Q: What does DFT-HSE06 give for the Bi(La) defect in a sheet of LaFI2 (1 in 9)?
A: The substitution energy is 6.14 eV.

Task: estimate the DFT-HSE06 result for the Na(Pt) defect (site 3 of 3) in tetragonal AlPt3 (space group P4/mbm, #127) (1 in 24) (remark: doubtful: a label or description may not fit the structure that was computed).
Answer: substitution energy 1.11 eV

Task: estimate the SG4 result for the P(Sn) defect in chalcopyrite SnZnSb2 (1 in 8) (remark: doubtful: it includes the strain energy of another functional's geometry).
Answer: substitution energy 1.02 eV

Task: estimate the DFT-PBEsol result for the Ni(Co) defect in CoIr3 (space group P-6m2, #187) (1 in 9).
Answer: substitution energy 0.16 eV

Q: What does DFT (LDA) give for the W(Hf) defect in Ga5RuHf (space group P4/mmm, #123) (1 in 4) (remark: doubtful: it includes the strain energy of another functional's geometry)?
A: The substitution energy is 2.79 eV.

Task: estimate the optPBE-vdW result for the Lu(Sc) defect (site 1 of 3) in Zn4IrSc5 (space group P4/mmm, #123) (1 in 20) (remark: doubtful: it includes the strain energy of another functional's geometry).
Answer: substitution energy 0.15 eV

Task: estimate the DFT-r2SCAN result for the Al(Ni) defect in A15 NiV3 (1 in 8).
Answer: substitution energy -0.09 eV

Q: What does DFT-r2SCAN give for Mg substituting for Zn (site 1 of 3) in Cd3HgZn3Te7 (space group R3m) (1 in 9)?
A: The substitution energy is -1.08 eV.

Q: What does optPBE-vdW give for the Li(Zn) defect in AlZnY2 (space group Amm2, #38) (1 in 6) (remark: doubtful: it includes the strain energy of another functional's geometry)?
A: The substitution energy is 0.99 eV.

Task: estimate the DFT-HSE06 result for the Te(S) defect (site 3 of 3) in enargite-type Cu3SbS4 (1 in 16).
Answer: substitution energy 0.63 eV

Task: estimate the DFT-PBEsol result for the Cl(S) defect (next to 4 Cd) in Cd4MgS2Se3 (space group Cm, #8) (1 in 6) (remark: doubtful).
Answer: substitution energy 0.47 eV

Q: What does DFT-PBEsol give for Zn substituting for Mg in MgPd4In3 (space group I4/mmm) (1 in 4)?
A: The substitution energy is 0.66 eV.